CuPt-ordered In2SbAs (space group R3m), (11-20) surface, 6.7 Å film by LDA → electron affinity χ 4.75 eV
Nb2SeS3Br4 (space group Cm, #8), free-standing 2D crystal, 3 layers by optB88-vdW → E_vac − E_VBM 5.64 eV
YScO3 (space group R3c, #161) by SevenNet-l3i5 (machine-learned potential) → E_f -3.52 eV/atom
Sc2InAlGaN5 (space group C2/m, #12) by PBE → direction-averaged hole mass m_h (harmonic mean) 0.685 m_0
CdHgSTe (11-20) surface (space group P3m1, #156), 6.6 Å film by PBE → E_vac − E_VBM 5.54 eV
TiVO4 (space group Pmn21, #31) by r2SCAN → magnetic moment 0.17 μ_B/atom
LiFeAs (100) surface (space group P4/nmm, #129), 7.5 Å film by PBEsol (remark: doubtful) → N(E) within ~0.2 eV of E_F 1.084 states/eV per atom
α-Si3N4 (space group P31c, #159), neutral Si-site vacancy (V(Si)) (site 2 of 2), 28-atom cell by PBE → average outward displacement of the defect's nearest neighbors 0.134 Å, largest displacement magnitude among host-lattice atoms 0.298 Å
MgSc2S4 (space group I41/amd, #141), Y at the Sc position (Y(Sc)), 1 in 8 by r2SCAN → lattice parameter a 7.587 Å, length of lattice vector c 10.71 Å, mean dopant-site bond length (CN = 6) 2.707 Å, volume change per atom 1.706 %
Mo2S3Se (space group P2/m) by MACE-MPA-0+D3(BJ) (machine-learned potential) → average volume per atom 18.3 Å³/atom
Sc2InAlN4 (space group Cm), Hf substituting for Sc (site 1 of 2), 12.5% Hf by LAK → theoretical widest DOS gap near the Fermi level E_F 1.860 eV, theoretical electronic gap between occupied and empty levels 0.000 eV
AsP (space group R3m), (11-20) surface, 5.4 Å film by PBE+D3(BJ) (remark: doubtful: it includes the strain energy of another functional's geometry) → E_surf 0.88 J m⁻²
InGa2PSb2 (space group Imm2, #44) by LAK → theoretical direct gap E_g,dir 0.359 eV
NbS (11-20) surface (space group P-6m2, #187), 8.2 Å film by r2SCAN → work function φ 4.02 eV
BiSbS3 (space group C2/m), sheet, 1 layer by PBE+D3(BJ) → E_f -0.30 eV/atom
RuCoAl (space group I4mm, #107) by MACE-MPA-0 (machine-learned potential) → average volume per atom 12.5 Å³/atom
monoclinic CoSb2 (space group P21/c) by PBEsol → average volume per atom 19.5 Å³/atom
HfTi5N6 (space group C2/m), (100) surface, 12.9 Å film by PBE → avg. NN distance r_NN 2.093 Å, slab thickness between the outermost nuclei 10.90 Å, smallest interatomic separation 2.026 Å
TiTaAl4 (space group Amm2, #38) by PET-MAD-S 1.6 (machine-learned potential) → E_f -0.39 eV/atom
Mg2Ag, (001)-oriented slab, about 10 Å thick by PBEsol → lattice parameter a 3.322 Å, avg. NN distance r_NN 2.812 Å, distance between the outermost atomic planes 8.331 Å
Fe2O3 (space group R-3c) by r2SCAN → N(E) within ~0.2 eV of E_F 0.914 states/eV per atom, DOS spin polarization near E_F -33.52 %, maximum local spin moment 3.037 μB [experimental value: Fe2O3 (α, corundum, R-3c): ordered moment 5 μB (for Fe)]
Ta2Nb2CN3 (space group P3m1) by PET-OMat-S (machine-learned potential) → E_f -0.98 eV/atom
Y3Cu2 (space group P63/m, #176) by PBEsol → N(E) within ~0.4 eV of E_F 1.130 states/eV per atom
AlB3N2P2 (space group Cm, #8), free-standing 2D crystal, 2 layers by HSE06@PBE → theoretical direct gap E_g,dir 3.130 eV